Formula  Symmetry  Case  Method  Frequency of the lowest Γ-point optical mode (negative values denote imaginary frequencies) [cm^-1]
Cd4SSeTe2  P3m1  -  DFT-PBEsol  23.11
Sc5Y3N8  P4mm  -  DFT-r2SCAN  59.89
TiCu3  Pmmn  -3% uniaxial strain along [010], other dimensions held  PET-OMAD-S (machine-learned potential)  110.6
V6Ge2P  P-62m  -  PET-OMat-S (machine-learned potential)  103.7